tetragonal LaPdGa₃ (space group I4mm); HSE06 (remark: without LO-TO splitting); highest-frequency Γ mode without LO–TO splitting 216 1/cm
trigonal KLiPdCl₆ (space group P312), -2.4% isotropic strain within the (112̄0) plane; r²SCAN; calculated band gap 1.70 eV
monoclinic ScGaN₂ (space group C2/m); MACE-MPA-0 (machine-learned potential); mean atomic volume 10.6 Å³ per atom
Mg3Cu2In (space group P4/mmm), -1.5% biaxial strain in the (001) plane; HSE06; mean atomic volume 17.9 Å³ per atom
Mg4S2SeTe (space group C2/m); r²SCAN; density 3.731 g/cm3; mean nearest-neighbour (NN) spacing 2.649 Å; a 12.82 Å; b 3.863 Å; cell length c 6.718 Å; conventional unit cell angle β 100.0 °
tetragonal InGaSbAs (space group P4/nmm); HSE06 (remark: doubtful); average DOS within approximately ±0.2 eV of the Fermi level 0.325 states/eV per atom
orthorhombic Sc₂ZrRu₃Si₃ (space group Amm2); PBEsol; E_form -0.97 eV/atom
trigonal SnGeSi₄ (space group P3m1); LDA; mean atomic volume 22.1 Å³ per atom
Ni4Sn5Ge3 (space group P-43m); LDA (remark: doubtful); average DOS within approximately ±0.4 eV of the Fermi level 0.355 states/eV per atom
tetragonal RuCd₂ (space group I4/mcm); r²SCAN; mean atomic volume 19.2 Å³ per atom
orthorhombic VHf₂MoC₄ (space group Pmmm); LDA; calculated band gap 0.00 eV
cubic La₂NiZn (space group Fm3̄m), lattice fixed to that of Y₂NiZn; r²SCAN; average DOS within approximately ±0.2 eV of the Fermi level 0.782 states/eV per atom; average band velocity magnitude at EF 4.289 10⁵ m/s; largest atomic spin magnetic moment 0.000 μ_B; orientationally averaged unscreened plasma frequency 5.583 eV; orientation-averaged ρλ product 9.488 10⁻¹⁶ Ω m²